Computed values

When GeSi2 (space group P-3m1) (+2.4% uniaxial strain along [1-100], other dimensions held) is calculated with PET-MAD-S 1.6 (machine-learned potential) (remark: without LO-TO splitting), the top zone-centre optical mode is 483 cm-1.

When Cd8Se2Te3S3 (space group Pm) is calculated with MACE-MPA-0 (machine-learned potential) (remark: without LO-TO splitting), the top zone-centre optical mode is 247 cm-1.

We ran DFT (PBE) on rock-salt HfN (space group Fm-3m) (at 20 GPa) (remark: without LO-TO splitting) and found that its top zone-centre optical mode is 543 cm-1.

When FeTi2Te3Se (space group Cm) is calculated with PET-OMat-S (machine-learned potential) (remark: without LO-TO splitting), the top zone-centre optical mode is 271 cm-1.

We ran DFT (r2SCAN) on hexagonal close-packed Y ((0001)-plane biaxial strain: +2.4%) (remark: without LO-TO splitting) and found that its top zone-centre optical mode is 163 cm-1.

We ran SevenNet-l3i5 (machine-learned potential) on BaZr3O6 (space group R32) (remark: doubtful: it relaxed to a cell whose proportions differ from the given one's by over 8%; without LO-TO splitting) and found that its top zone-centre optical mode is 616 cm-1.

When CdMg2O4Zn (space group #123) is calculated with SevenNet-l3i5 (machine-learned potential) (remark: without LO-TO splitting), the top zone-centre optical mode is 533 cm-1.

We ran DFT (PBEsol) on AlB2-type B2Sc (space group #191) (+2% strain applied along the [11-20] axis) (remark: without LO-TO splitting) and found that its top zone-centre optical mode is 772 cm-1.

We ran PET-OMAD-S (machine-learned potential) on AlCu (space group #221) (remark: without LO-TO splitting) and found that its top zone-centre optical mode is 250 cm-1.

When YHg (space group Pm-3m) is calculated with DFT (PBE) (remark: without LO-TO splitting), the top zone-centre optical mode is 93 cm-1.

When BaHfO6SnSr (space group #131) is calculated with MACE-MPA-0 (machine-learned potential) (remark: without LO-TO splitting), the top zone-centre optical mode is 761 cm-1.

We ran MACE-MPA-0 (machine-learned potential) on CdMgO4Zn2 (space group #8) (remark: without LO-TO splitting) and found that its top zone-centre optical mode is 523 cm-1.